The etch step *LaF + HF(g) → *LaF-F + H (on 1 O) (HF splitting its H-F bond; once the site has reacted with 1 HF) on hexagonal La₂O₃(0001) with no adsorbates (1.20 nm² supercell) was studied in r2SCAN+rVV10, where its length of the new La-F bond in the product equals 2.26 Å.